PtCu6 [R-3]
functional: PET-OMat-S (machine-learned potential)
shear modulus (Hill average): 48.20 GPa
Young's modulus (Hill average): 131.2 GPa
elastic constant C11: 240.9 GPa
elastic constant C12: 123.4 GPa
elastic constant C13: 106.5 GPa
elastic constant C33: 256.2 GPa

IrSc$_3$O$_6$ [R$\bar{3}$, rhombohedral]
functional: SevenNet-l3i5 (machine-learned potential)
shear modulus (Hill average): 54.04 GPa
Young's modulus (Hill average): 147.3 GPa
elastic constant C11: 255.3 GPa
elastic constant C12: 134.1 GPa
elastic constant C13: 150.3 GPa
elastic constant C33: 229.9 GPa